DFT results

## Li2V(PO4)F2 [P2_1/c, monoclinic], element: Li
r2SCAN+U results
average lithium binding energy: 3.95 eV
average voltage for full Li extraction: 3.95 V
volume expansion on Li insertion, relative to the empty host: 10.1 %
E_hull of the fully Li-depleted phase (that phase excluded from the hull): 45 meV/atom
energy per unit mass of cathode active material vs. Li: 1070 Wh/kg

## Li16Cu8V7O28(PO4) [P1, triclinic], element: Li
r2SCAN+U results
average lithium binding energy: 3.65 eV
average voltage for full Li extraction: 3.65 V
volume expansion on Li insertion, relative to the empty host: 30.1 %
E_hull of the fully Li-depleted phase (that phase excluded from the hull): 67 meV/atom